DFT results

V_In near the a-HfO2/a-In3GaZn2O8 interface, 3.2 Å into the amorphous In3GaZn2O8 from interface 1 by HSE06 (remark: one site in one model; includes a wider rearrangement of the stack; this method missed its lab check) → ε(+1/0) − E_VBM, a-In3GaZn2O8 1.06 eV, ε(0/-1) − E_VBM, a-In3GaZn2O8 1.12 eV
V_O near the a-Al2O3/a-In3GaZn2O8 interface, 5.2 Å into the amorphous In3GaZn2O8 from interface 2, at a site bonded to 2 In + 2 Zn by TASK (remark: one site in one model; a metastable level in HSE06; the glass itself may hold the carrier; the same calculation in HSE06 missed its lab check) → ε(+1/0) − E_VBM, a-In3GaZn2O8 0.91 eV